DFT results

When CaZn$_2$O$_3$ (Immm, orthorhombic) (10 GPa) is calculated with r²SCAN, the theoretical minimum direct energy gap is 2.791 eV. When Y$_2$NbVO$_8$ (I$\bar{4}$m2, tetragonal) (+1% (110) biaxial strain) is calculated with PET-OMAD-S (machine-learned potential), the mean atomic volume is 13.9 A^3/atom. We ran LDA on Mg3IrO6 (R-3) (remark: doubtful: it includes the strain energy of another functional's geometry) and found that its E$_{form}$ is -2.33 eV/atom. We ran r²SCAN on ordered Hg$_{0.75}$Mg$_{0.25}$S$_{0.5}$Se$_{0.5}$ (Cmm2, orthorhombic) and found that its theoretical minimum direct energy gap is 0.481 eV.